Simulation summary

Lu3Na2CsF12 (P3, no. 143) by DFT (PBE) → net spin moment 0.00 μB/atom
AgCs2F6 (Cmcm, no. 63), anion: F by r2SCAN meta-GGA → ΔE_rxn for hydrolytic decomposition yielding HF -2.27 eV per H₂O